{"formula": "a-HfO₂ slab with 6.7 surface OH per nm²", "case": "reaction Hf(NO3)4 → Hf(NO3)3* + NO3* at a full inhibitor layer of (dimethylamino)trimethylsilane (bound by SiMe3(NMe2) + H* → SiC3H9* + C2H7N; 2.5 per nm²), less one molecule per cell,, lateral cell area: 1.19 nm²", "xc": "ωB97M-V//r²SCAN+rVV10", "remark": "not checked against measurements; one patch of a glass that a learned potential made", "transition-state energy relative to the separated reactants [eV]": -1.94, "Ea from the adsorbed state [eV]": 0.49, "shift of the transition-state energy by the inhibitor, inhibited less uninhibited surface, each at its best site [eV]": 0.44, "adsorbed-product state energy with respect to the isolated reactants [eV]": -2.42}